Calculated properties

| formula | symmetry | functional | result |
|---|---|---|---|
| tetragonal V5WRu4 | P4/mmm | r2SCAN | magnitude of the Ru spin magnetic moment with spin-orbit coupling 0.18 Bohr magnetons; total spin moment (SOC included) 2.40 μB per formula unit |
| KHgMnCl5 | C2/c | r2SCAN+U+rVV10 | magnitude of the Mn spin magnetic moment with spin-orbit coupling 4.32 Bohr magnetons |
| trigonal PuCm2O6 | P-3m1 | r2SCAN | magnitude of the Pu spin magnetic moment with spin-orbit coupling 2.79 Bohr magnetons; magnitude of the Cm spin magnetic moment with spin-orbit coupling 5.90 Bohr magnetons; total spin moment (SOC included) 15.53 μB per formula unit |
| triclinic RbCu2SnF8 | P-1 | r2SCAN+U | magnitude of the Cu spin magnetic moment with spin-orbit coupling 0.41 Bohr magnetons; total spin moment (SOC included) 0.99 μB per formula unit |
| tetragonal ZrMnPt6 | P4/mmm | r2SCAN | magnitude of the Mn spin magnetic moment with spin-orbit coupling 4.18 Bohr magnetons; total spin moment (SOC included) 4.99 μB per formula unit |
| Zr5Mn4Pt | P4/mmm | r2SCAN | magnitude of the Mn spin magnetic moment with spin-orbit coupling 3.56 Bohr magnetons |
| rhombohedral Zr3TaCo8 | R3m | r2SCAN | magnitude of the Co spin magnetic moment with spin-orbit coupling 1.40 Bohr magnetons; total spin moment (SOC included) 8.87 μB per formula unit |
| cubic Ba4SrPu3O12 | Im-3m | r2SCAN | magnitude of the Pu spin magnetic moment with spin-orbit coupling 2.74 Bohr magnetons; total spin moment (SOC included) 9.52 μB per formula unit |